HSE06+D3(BJ)//r²SCAN+rVV10 gives the Mg_n cluster (n = 4) on a clean wurtzite ZnO(10-10) slab (lowest form found, unreacted with the surface) (remark: the same calculation in r2SCAN+rVV10 missed its lab check; rests on an intact structure that is metastable against reacting with the surface; the flat form isn't level) a −E_form per atom of the adsorbed cluster, relative to isolated adatoms (positive = stable) of -0.02 eV, a binding energy per atom relative to free atoms (positive = bound) of 1.76 eV and a binding energy relative to separate adsorbed clusters of 2 and 2 atoms (positive if bound) of -0.14 eV. HSE06-D3(BJ)//r²SCAN+rVV10 gives the reaction O-H* + ZrCl4 → O-ZrCl3* + HCl (first ligand exchange) on hydroxylated hexagonal La2O3(0001), with 10.0 OH per nm² (1.20 nm² cell) (remark: not checked against measurements) a ΔE_rxn from the separated reactants to the separated products of -2.89 eV, a ΔE_rxn from the separated reactants to the separated products, at the most favourable site found of -3.08 eV, a reaction energy ΔE, separated reactants → adsorbed products (before desorption) of -3.60 eV and a desorption energy of the gaseous product of 0.71 eV. PBEsol ΔSCF on r²SCAN geometries gives a complex of substitutional Ca on the Ga site and substitutional P on the N site (CaGa–PN) in wurtzite gallium(III) nitride (charge +1, atom: Ga with 3 N at 1.86 to 2.09 Å and 1 P at 2.16 Å, 2.2 Å from the defect) (remark: such values missed their lab check, which had only other elements) an EB(Ga 2p) − EB(Ga 2p, perfect crystal) of 0.90 eV. HSE06 predicts that a complex of substitutional F on the O site and substitutional F on the O site (FO–FO) in ordered Hf0.5Zr0.5O2 in No. 7 (polar orthorhombic phase, Hf and Zr in alternate (001) planes, charge +1, spin 1/2, on the O site with 1 Hf and 2 Zr at a mean 2.11 Å and the O site with 2 Hf and 1 Zr at a mean 2.11 Å, about C1 symmetry, nucleus: Zr with 5 O at 2.13 to 2.22 Å and 2 F at 2.18 to 2.33 Å, with the most spin) (remark: hardly checked against measurements for such a metal; this charge is never the stable one; much of the isotropic part may be the PAW potential's error; the isotropic part is numerically unsure by about 3 MHz; the orbital term is left out, and may be large; the isotropic part lacks core polarization) has a smallest-magnitude principal value of the ⁹¹Zr hyperfine tensor of 49.8 MHz, an intermediate-magnitude principal value of the ⁹¹Zr hyperfine tensor of 115 MHz and a ⁹¹Zr hyperfine interaction tensor eigenvalue of greatest magnitude of 120 MHz. r²SCAN+rVV10 predicts that one O2 molecule on free-standing pristine monolayer InSe (in its physisorption well) (remark: the molecule can also react with the sheet) has a maximum displacement magnitude u_max among sheet atoms of 0.01 Å and a total spin magnetic moment of 2 μB. HSE06 gives polar orthorhombic (Pca21) Hf0.5Zr0.5O2 with La on 6.25% of the cation sites, Gd on 6.25% of the cation sites and compensating vacancies on 3.12% of the O sites (stress-free, one quasi-random Hf14Zr14La2Gd2O62 cell, single domain, axis 1 the long one and 3 along the polarization as counted from fluorite) (remark: not checked against measurements) a stiffness coefficient C11 of 297 GPa, a stiffness coefficient C22 of 367 GPa, a stiffness coefficient C33 of 372 GPa, a stiffness coefficient C23 of 129 GPa, a stiffness coefficient C13 of 100 GPa and a stiffness coefficient C12 of 124 GPa. HSE06 gives interstitial O near the interface of SiO2 on the polar faces of Al0.25Ga0.75N (0.5 Å into the amorphous SiO2 from interface 2, the N face, (000-1), of Al0.25Ga0.75N against SiO2, bonded to 1 Ga + 1 Si at charge +2, bonded to 1 Ga + 1 Si at charge -2) (remark: one site in one model; includes a wider rearrangement of the stack; the defect moves or rebonds away from this site; an unsure charge correction; its depth differs with its charge; this method missed its lab check; includes rebonding) a 1D configuration coordinate offset ΔQ, charge states 0/-2 of 13.4 amu^½ Å. optB86b-vdW predicts that a heterostructure of monolayer SnSe2 on polar monolayer CuBiP2Se6 (√3×√3 on 1×1 cells, rotated by 30°, the polar layer strained to fit, the polar layer's dipole towards SnSe2, which lies on its side with the Cu) (remark: not checked against measurements; sensitive to the choice of valence shells) has an interlayer E_bind of 21.15 meV Å⁻² and an interlayer spacing d (between the facing atomic planes) of 3.020 Å. HSE06 gives a complex of substitutional F on the O site and an O vacancy (FO–VO) in rutile germanium oxide in No. 136 (charge 0, spin 1/2, about C2v symmetry, nucleus: O with 3 Ge at 1.84 to 1.99 Å, 1.99 Å from the atom with the most spin, mean of 4 alike) an atomic p spin population ρp (PAW sphere) of 0.035 electrons. r2SCAN gives a complex of substitutional Ge on the Al site and substitutional Zr on the Al site (GeAl–ZrAl) in corundum (aluminium oxide) (charge 0, atom: O with 2 Al at 1.78 Å and 1 Zr at 2.05 Å, 2.0 Å from the defect) an O Bader charge q (ground state) of -1.54 e and an O Bader charge variation ΔQ with respect to the perfect lattice of 0.14 e. PBE0-D3(BJ)/SMD//B3LYP-D4 gives the oxidation of the Cd–Se bond in the CdSe cluster model Cd(OH)(H2O)2-SeH by H2O2 in aqueous solution (3 further explicit waters, etchant at 1 mol/L, multistep oxidation) (remark: this method missed its lab check; includes the metal's uptake of water; the metal may hold too few waters) a free energy of the pre-reaction complex with respect to the isolated reactants at 25 °C of -10.2 kJ mol⁻¹, a free energy of TS1 with respect to the isolated reactants at 25 °C (Cd–O formation with 2 H transfers) of 3.8 kJ mol⁻¹, a ΔG(INT) relative to isolated reactants (bond unbroken, new metal-bound group other than H₂O, T = 25 °C) of -6.8 kJ mol⁻¹, a Gibbs free energy of TS2 (Se–O bond formation, Cd–Se and O–O bond cleavage, H transfer) relative to the separated reactants at 25 °C of 92.8 kJ mol⁻¹ and a relative free energy of the product complex (PC) at 25 °C, with the sum of the isolated reactants set to zero of -130.8 kJ mol⁻¹. rev-vdW-DF2 predicts that RhCl₃ adsorbed on (110)-oriented RhAl with Al/Rh termination after predeposition of 15.8 Rh atoms/nm² (supercell area of 1.01 nm²) (remark: the surface itself rearranges; it may split as it lands) has a shortest bond from adsorbate Rh to surface Rh of 2.50 Å, a smallest bond length between Cl of the adsorbate and Rh of the surface of 2.34 Å and a maximum Rh–Cl bond distance in the adsorbate of 2.49 Å. RPBE//rev-vdW-DF2 predicts that the reaction Ni(iPr-amd)2(g) + 2 SiH4(g) → NiSi2(s) + 2 CH3CH(CH3)NCHCH3(g) + 2 CH3CN(g) + C2H4(g) + 5 H2(g) (iPr-amd: N,N'-diisopropylacetamidinate) (remark: this method missed its lab check, putting depositions too far uphill) has a reaction energy (electronic) of 0.38 eV, a free energy change of the reaction at 200 °C, 1 bar of each gas of -5.28 eV, a free energy change of the reaction at 300 °C, 1 bar of each gas of -6.30 eV and a free energy change of the reaction at 400 °C, 1 bar of each gas of -7.33 eV. binary-encounter-Bethe (BEB) theory on Hartree-Fock orbitals with an ωB97M-V threshold gives gaseous As(CF3)2 (name: bis(trifluoromethyl)arsenic) (remark: this method missed its lab check) a maximum total electron ionization cross section σ_max of 11.0 Å². transition-state theory on RPBE//r²SCAN+rVV10 gives the reaction O-H* + O-SiH3* → (O)2SiH2* + H2 (later ligand exchange; following O-H* + SiH3(NiPr2) → O-SiH3* + HNiPr2; the grafted Si is bonded to one O of the surface) on low-cristobalite SiO2(101) carrying 4.9 single (Q³) SiOH groups per 100 Å² (1.63 nm² cell) (remark: r2SCAN+rVV10 missed its lab check on barriers) a log10 of the barrier-crossing rate constant (k in s⁻¹) at 100 °C of -12.2, a log10 of the barrier-crossing rate constant (k in s⁻¹) at 200 °C of -7.2, a log10 of the barrier-crossing rate constant (k in s⁻¹) at 300 °C of -4.0 and a log10 of the barrier-crossing rate constant (k in s⁻¹) at 400 °C of -1.8. r²SCAN+rVV10//rev-vdW-DF2 predicts that the decomposition of surface-bound (CH3)2NNH2 to surface-bound CH3N(CH2)NH2 and H on Mo(110) with 10.7 coadsorbed O atoms per nm² (1.12 nm² cell) (remark: the same calculation in rev-vdW-DF2 missed its lab check on clean surfaces' barriers; the layer has a lower arrangement that the search missed; the barrier may be too high, as the path starts above the reactants' lowest state; the layer rearranges into a higher form than its reference, and a lower one may exist; any barrier to entering the layer is left out) has an ETS − E(gas-phase reactant) of -0.51 eV. r²SCAN ΔSCF on HSE06 geometries gives an O atom (bonded to 3 Hf at 1.99 to 2.61 Å and 1 Ag at 2.35 Å; bonded to the added Ag; 1.2 Å into the amorphous HfO2 from the interface) at interstitial Ag (charge +1; 0.5 Å into the amorphous In3GaZn2O8 from the interface) in a stack of amorphous HfO2 on amorphous In3GaZn2O8 (remark: atoms' shifts narrowly missed their lab check; one small model of the interface; includes a wider rearrangement of the stack; atoms move off their sites) an O 1s chemical shift from the average binding energy in the bulk-like region of the amorphous HfO2 in the absence of the defect of 0.15 eV. PBEsol predicts that silicon diffusion along the coincidence-site-lattice interface between iridium (111) and nitrogen-terminated TiN(111) (matched at 16:13 surface cells, rotated by 13.9°, TiN strained by 0.8% and 0.8%) (remark: the same calculation in r2SCAN missed its lab check; an idealized interface) has an energy of Si in the substitutional position above its ground-state configuration there of 0.00 eV, a ΔE(Si_Ir–V_Ir) vs. the lowest-energy Si configuration there of 0.93 eV and a relative energy of the Si interstitial or interstitialcy, referenced to the most stable Si state there of 0.07 eV. r2SCAN gives a complex of substitutional Ga on the Si site and substitutional S on the C site (GaSi–SC) in 4H-silicon carbide in No. 186 (4H polytype, charge 0, Cs symmetry, atom: the defect's S, with 3 Si and 1 Ga as neighbours) a maximum eigenvalue of the atom's 3×3 on-site Hessian block (all other atoms frozen) of 21.1 eV/Å², a self-force constant along the middle principal axis with the rest of the lattice frozen of 19.5 eV/Å² and a lowest eigenvalue of the single-atom Hessian (all other atoms frozen) of 16.0 eV/Å². LAK on r²SCAN geometries gives a Zn atom (bonded to 4 O; 3.65 Å from the defect) at an O vacancy holding one H (charge +1; as H on metal; the missing O was bonded to 1 Ga and 2 Zn; nearest metals Zn at 1.7 Å, Zn at 2.0 Å, Ga at 2.9 Å, Ga at 3.0 Å and Ga at 3.4 Å) in amorphous Ga-Zn oxide (Ga:Zn = 1:1) (remark: such values missed their lab check; a learned potential made the glass) a C_Q (e²qQ/h) of ⁶⁷Zn of 32.5 MHz. r²SCAN-D4/SMD//B3LYP-D4 gives the aqueous oxidation of the Ge-Si bond of GeH(GeH3)(SiH3)-SiH3 (a cluster model of SiGe) by H2O2 (3 further explicit waters, etchant at 1 mol/L, a second alternative to the lowest path found, one-step oxidation) (remark: this method missed its lab check; ωB97M-V's barriers for Ge and SiGe are far above those from measured etch rates) a ΔG‡(25 °C, largest rise from reactants or any earlier minimum) of 84.1 kJ mol⁻¹. r²SCAN + transition-state theory with a kT/h prefactor predicts that an N dangling bond (backed by three Ga) near the interface of Al2O3 on GaN(0001) (1.0 Å into the GaN from interface 2, the N face, (000-1), of GaN against Al2O3, total charge 0, reaction: N-H + H′2 → N-H′ + HH′) (remark: one path at one site in one model; not checked against measurements) has a decadic logarithm of the forward rate constant in 1/s, corrected for zero-point energy, at 125 °C of -24.7, a decadic logarithm of the forward rate constant in 1/s, corrected for zero-point energy, at 400 °C of -9.1, a base-10 logarithm of the reverse rate constant (s⁻¹) including zero-point energy at 125 °C of -24.7 and a base-10 logarithm of the reverse rate constant (s⁻¹) including zero-point energy at 400 °C of -9.1. HSE06 gives an O vacancy capturing one H in amorphous In-W-O (In:W = 14:1) (remark: a learned potential made the glass; not checked against measurements; the RPA puts such levels lower in energy; single trapped electrons weren't searched, and may be lower in hybrids; some of its traps are shallow in r2SCAN, and may ionise in a larger cell; leaves out sites that trap nothing; at some sites another trap is over 1 eV lower) a standard deviation among sites of the thermodynamic charge transition level (+1/-1) of 0.31 eV and a σ of ε(+1/-1) over sites, after any downhill hop at each charge of 0.23 eV. optB88-vdW//rev-vdW-DF2 gives HCOOH* → CHOH* + O* on Ru(10-15) with 1.2 2,3-dimethylbutadiene molecules per nm² preadsorbed (1.69 nm² cell, dmbd: 2,3-dimethylbutadiene) (remark: not checked against measurements; an adsorbed state may be short-lived) a ΔrE for separately adsorbed species of -0.76 eV.